Within rVV10, C₄MnNS₅ (C2/c) (at a pressure of 4 GPa) is found to have a distance from Mn to its farthest first-shell neighbor of 1.833 angstrom and a relative change in volume ΔV/V_0 of -18.61 %.
Mn₂Ir intermetallic (C2/m) (at a pressure of 9 GPa) was studied in r2SCAN, where its distance from Mn to its farthest first-shell neighbor equals 2.721 angstrom and its relative change in volume ΔV/V_0 equals -2.567 %.